Calculated properties

According to r2SCAN, a suspended (110)-oriented film, 3 nm in thickness, of Ir [Fm-3m, #225] (22 atomic layers) has a relaxed interlayer spacing (layers 1 and 2 from the top) of 1.175 Å, a relaxed interlayer spacing (layers 2 and 3 from the top) of 1.433 Å and a relaxed interlayer spacing (layers 3 and 4 from the top) of 1.357 Å.
According to binary-encounter-Bethe (BEB) theory on Hartree-Fock orbitals with an ωB97M-V threshold, gaseous MoO2Cl2(OMe2) (name: dichloro(dimethyl ether)dioxomolybdenum) (remark: not checked against measurements; Hartree-Fock's electronic state may differ from DFT's) has a total electron-impact ionization cross section at 12 eV of 0.107 Å², a total electron-impact ionization cross section at 15 eV of 1.14 Å², a total electron-impact ionization cross section at 20 eV of 4.78 Å², a total electron-impact ionization cross section at 30 eV of 10.8 Å², a total electron-impact ionization cross section at 50 eV of 16.5 Å² and a total electron-impact ionization cross section at 70 eV of 18.2 Å².
According to r2SCAN, a Zn atom (bonded to 4 O; 2.43 Å from the defect) at interstitial H (charge -1; as a hydroxyl; nearest metals Zn at 2.4 Å, Zn at 2.4 Å, In at 2.6 Å, In at 2.7 Å and In at 2.9 Å) in a-InGaZnO (In:Ga:Zn = 3:1:2) (remark: not checked against measurements; a learned potential made the glass; the structure isn't a minimum in HSE06; it may ionize in a larger cell; metals trap two of the electrons, and in HSE06 such forms are almost never as stable as charge +1; includes a lasting rearrangement of the glass; without the cell's charged background, about 0.2 eV higher per unit of positive charge; with the core hole its sign may differ) has an initial-state Zn 1s binding-energy shift (relative to its element's mean in the defect-free film) of 0.22 eV and an initial-state Zn 1s binding-energy shift (relative to the same atom without the defect) of 0.11 eV.
According to LAK on r2SCAN geometries, an H atom (neighbours Zn at 1.73 Å (which has 4 O), Zn at 2.13 Å (5 O); nearest O at 2.12 and 2.66 Å) with the most spin in its sphere at interstitial H (charge 0; as H on metal; nearest metals Zn at 1.7 Å, Zn at 2.1 Å, Zn at 2.8 Å, Zn at 3.0 Å and Zn at 3.1 Å) in amorphous In-Zn oxide (In:Zn = 1:3) (remark: a learned potential made the glass; the structure isn't a minimum in HSE06; this form is never the stable one in HSE06) has an isotropic ¹H hyperfine coupling of 874 MHz, a principal ¹H hyperfine value (smallest in size) of 872 MHz, a principal ¹H hyperfine value (middle in size) of 875 MHz and a principal ¹H hyperfine value (largest in size) of 876 MHz.
According to optB88-vdW//rev-vdW-DF2, the reaction NiO(dmap)* → Ni(dmap)* + O* on Ni(111) (dmap: 1-dimethylamino-2-propoxide) (remark: the same calculation in rev-vdW-DF2 missed its lab check) has an activation barrier from the adsorbed reactant of 0.30 eV.
At the PBEsol on r2SCAN geometries level, a single interstitial Al atom in a-InGaZnO4 (Fermi level at mid-gap) (remark: not checked against measurements; a learned potential made the glass) shows a most stable charge state of 3 e.
At the ωB97M-V//ωB97X-D3(BJ) level, the gas-phase dissociation AlMe2(SMe)⁻ → AlMe(SMe) + CH3⁻ (remark: not checked against measurements) shows a dissociation energy at 0 K of 3.57 eV.
At the transition-state theory on rev-vdW-DF2//r2SCAN+rVV10 level, the reaction NH2* + HexSH → C6H13S* + NH3 (HexSH = hexanethiol) on amorphous Si3N4 surface with 4.3 NH2 nm⁻² and 4.3 NH nm⁻² (1.16 nm² cell, gas at 10 Pa) (remark: this method missed its lab check on sticking probabilities; a higher saddle may lie on the way; its edge-sharing tetrahedra may be unusually reactive; one patch of a glass that a learned potential made; the slab has a lower form) shows a log10 of the net rate per site in s⁻¹, ignoring competing reactions (150 °C) of -5.4, a log10 of the net rate per site in s⁻¹, ignoring competing reactions (250 °C) of -4.8, a log10 of the net rate per site in s⁻¹, ignoring competing reactions (350 °C) of -4.4 and a log10 of the net rate per site in s⁻¹, ignoring competing reactions (450 °C) of -4.1.
According to r2SCAN, a normal C-C bond near the interface between SiO2 and the polar faces of 4H-SiC (model 4) (1.1 Å into the 4H-SiC from interface 1, the Si face, (0001), of 4H-SiC against SiO2, total charge 0, reaction: C-C + NH3 → C-NH2 + H-C) (remark: one path at one site in one model; only H's modes are counted, with one too many at the saddle; not checked against measurements) has a zero-point correction to the forward barrier (with hydrogen) of -0.004 eV, a zero-point correction to the forward barrier (with deuterium) of -0.003 eV, a zero-point correction to the reverse barrier (with hydrogen) of 0.036 eV, a zero-point correction to the reverse barrier (with deuterium) of 0.025 eV, a zero-point correction to the reaction energy (with hydrogen) of -0.040 eV and a zero-point correction to the reaction energy (with deuterium) of -0.028 eV.
According to HSE06-D3(BJ)//r2SCAN+rVV10, the reaction Hf(HCOO)* + F* + HCOOH(g) → Hf(HCOO)2* + HF(g) at a top Hf atom (originally bonded to 6 F) on amorphous form of HfF4 (1.39 nm² cell) (remark: not checked against measurements; one site of one small amorphous model) has a reaction energy of the ligand's uptake of -0.02 eV.
At the DD-PBE0 on r2SCAN geometries level, a single interstitial Al atom in a-MgSiO3 (charge +1, Fermi level at mid-gap, mean over cells' lowest sites) (remark: not checked against measurements; a learned potential made the glass) shows a solution energy (against a free Al atom) of -4.79 eV.
At the r2SCAN+rVV10 level, perovskite SrTiO3 with 4 Sn for Ti in 8 formula units (one quasi-random cell, stress-free, space group Cc, pseudocubic axes a ≤ b ≤ c) (remark: not checked against measurements) shows a lattice constant a of 3.945 Å, a lattice constant b of 3.982 Å, a lattice constant c of 3.982 Å, a volume per formula unit of 62.54 Å³, a mean bond angle at the anions that join octahedra of 165.6 degrees and a largest deviation of a cell angle from 90° of 0.3 degrees.
At the rev-vdW-DF2 level, CF2C(O)O/Ru(0001) shows a net Bader charge on the adsorbate of -0.98 e, a work function change on adsorption (one adsorbate per 1.02 nm²) of 0.41 eV and a highest harmonic wavenumber of the adsorbate of 1329 cm-1.
According to PBEsol on r2SCAN+rVV10 geometries, a shorted FeCAP made of (001)-oriented Pca21 Hf0.5Zr0.5O2 and (111)-oriented, titanium-terminated TiN electrodes (8 cation planes thick, ordered alloy, rock-salt TiN strained to fit the film, abrupt single-domain model, polarization counted from cubic fluorite, with 1/6 O added for each outermost cation at its top interface, at the top electrode) (remark: the same calculation in r2SCAN+rVV10 missed its lab check; sensitive to spin; includes any change in the interface's bonding) has a change in the electron barrier on polarization switching (pointing away from the electrode minus toward it) of -0.09 eV.
According to r2SCAN+rVV10, the 180° domain wall on (21-30) in wurtzite ZnO (an IDB* with a kink every 2½ cells, whose step moves those kinks, at +1% biaxial strain across the polar axis) (remark: this method missed its lab check) has an expansion across the wall of 7 pm.
According to PBE0-D3(BJ)/SMD//B3LYP-D4, Si-N bond breaking in silicon nitride (modeled by the cluster SiF3-N(SiH3)2) by H2O with assistance from 1,2-ethanediamine in aqueous solution (3 further explicit waters, etchant at 1 mol/L, associative path) (remark: this method missed its lab check; no saddle was found, so a constrained structure stands in for it) has a Gibbs energy of the first transition state relative to the separated reactants (Si-O forms, 25 °C) of 31.6 kJ/mol.
At the scalar-relativistic r2SCAN level, an isolated pair of neutral P and Cu atoms (lowest electronic state found, spin-unrestricted) shows an expectation value of S² (1.1 Å apart) of 2.01, an expectation value of S² (1.2 Å apart) of 2.01, an expectation value of S² (1.3 Å apart) of 2.01, an expectation value of S² (1.4 Å apart) of 2.01, an expectation value of S² (1.5 Å apart) of 2.01 and an expectation value of S² (1.6 Å apart) of 2.01.
According to HSE06-D3(BJ)//r2SCAN+rVV10, the reaction NH2* → NH* + H* (decomposition of an adsorbed fragment; the group's H moves to a surface N atom that is three or more bonds from its site, and its N atom bonds to a surface Al atom that is two bonds from its site) at two bonded surface atoms (Al-NH2 and N-H) on otherwise clean AlN(11-20) (1.07 nm² cell) (remark: not checked against measurements) has a reaction energy of 1.61 eV.
According to B2GP-PLYP-D3(BJ)//ωB97X-D3(BJ), the gas-phase dissociative electron attachment e⁻ + GeCl4(NMe3) → GeCl4⁻ + NMe3 (remark: not checked against measurements) has a thermochemical threshold energy at 0 K of -1.55 eV.
At the r2SCAN level, a Ga atom (bonded to 5 O; 3.99 Å from the defect) at an O vacancy holding two H (charge 0; as two H on metals; the missing O was bonded to 1 Ga and 2 Zn; nearest metals Zn at 1.8 Å, Zn at 1.9 Å, Ga at 2.4 Å, Zn at 3.3 Å and Ga at 3.3 Å) in amorphous In-Ga-Zn oxide (In:Ga:Zn = 1:1:4) (remark: such values missed their lab check; a learned potential made the glass) shows a quadrupole coupling C_Q of ⁷¹Ga of -11.7 MHz and a field-gradient asymmetry η of 0.09.
According to r2SCAN+rVV10, AlN in the NaCl (B1) structure containing 66.7% scandium on the metal sites (stress-free, one quasi-random Sc32Al16N48 cell) has a mean Bader charge of Al of 2.51 e, a mean Bader charge of Sc of 1.89 e and a mean Bader charge of N of -2.09 e.
At the rev-vdW-DF2 level, the dissociation of adsorbed CHNH2 into adsorbed CHNH and H on the Ni/Si-terminated NiSi(111) surface (remark: not checked against measurements) shows a reaction energy (each species adsorbed separately) of -0.34 eV.
At the ωB97M-V/SMD//B3LYP-D4 with no outer waters level, aqueous [FeCl3(H2O)2]⁻ (trigonal bipyramidal, quintet) shows an intrinsic atomic orbital charge on Fe of 1.28 e, a mean intrinsic atomic orbital charge per Cl ligand of -0.79 e, a mean intrinsic atomic orbital charge per water ligand of 0.05 e, an intrinsic atomic orbital charge on the most positive H of 0.418 e and a spin population on Fe of 3.74.
According to HSE06 on r2SCAN geometries, a Ga atom (bonded to 5 O at 1.84 to 2.29 Å) in low-density non-crystalline InGaZnO4 (mass density 5.24 g/cm³) (defect-free, quenched sample 3) (remark: such values missed their lab check; a learned potential made the glass) has a quadrupole coupling C_Q of ⁷¹Ga of -8.8 MHz.